Simulation summary

crystal, symmetry, system, functional, result
hcp Ag, -, [0001]–[11-20] shear strain: +4.5%, DFT (PBEsol), lowest zone-centre optic mode frequency (negative when imaginary) 65.65 cm-1
Li2CdGeSe4, I-42m, -, DFT (PBEsol), lowest zone-centre optic mode frequency (negative when imaginary) -97.66 cm-1
GaAl2BN4, I-42m, under 3 GPa, DFT (r2SCAN), lowest zone-centre optic mode frequency (negative when imaginary) 273.5 cm-1; mean κ_lat (T = 300 K) 84.92 W m⁻¹ K⁻¹; 300 K lattice thermal conductivity (LTC) transverse to the c axis 90.50 W m⁻¹ K⁻¹; lattice contribution to the c-axis thermal conductivity at room temperature 73.75 W m⁻¹ K⁻¹; isotropic average of the lattice thermal conductivity tensor at room temperature in the absence of isotopic disorder 89.13 W m⁻¹ K⁻¹
RbScTe2, P6_3/mmc, -, DFT (PBEsol), lowest zone-centre optic mode frequency (negative when imaginary) 32.13 cm-1; ε_∞ (isotropic average) 8.399; long-wavelength refractive index n_∞ averaged over polarisation directions 2.898